Simulation summary

Crystal & Case & Functional & Remark & E$_{f}$ [eV] \\
\hline
Remeika phase La$_{3}$Co$_{4}$Sn$_{13}$ & neutral Sn on the Co site, vs. pure elements, 40 atoms/cell & LDA & doubtful: it includes the strain energy of another functional's geometry & 2.42 \\